DFT results

Calculations on GeO2(100) (space group Pnma) (4.8 Å film) with DFT-HSE06 yield an ionization energy of 8.50 eV.

With r²SCAN+D3(BJ)-ATM, we obtain for V2Al3(001) (space group P4132) (8.3 Å film) a work function of 4.25 eV.

With HSEsol, we obtain for Ti4Mo(100) (space group I4/m) (10.7 Å film) a work function of 3.80 eV.

With DFT-HSE06, we obtain for Cd2HgSSe2(11-20) (space group P3m1) (8.5 Å film) a calculated band gap of 1.94 eV.

With HSEsol, we obtain for Zr2Ir2NiCuAl2 (space group P-4m2) an elastic constant C33 of 221.0 GPa, an elastic constant C44 of 65.13 GPa and a Poisson's ratio (Hill average) of 0.408.

Calculations on Sn_{Al} in A15 V3Al (1 in 8) with DFT-PBEsol yield a density of states within about 0.4 eV of the Fermi level of 1.452 states/eV per atom.

With r²SCAN+D3(BJ), we obtain for a free-standing 2D crystal of AgC4N3 (space group Ima2) (1 layer) an electron affinity of 2.25 eV.

Calculations on Pd_{Si} in HfNi2Si2 (space group I4/mmm) (10% Pd) with DFT-PBEsol yield a density of states within about 0.4 eV of the Fermi level of 0.612 states/eV per atom.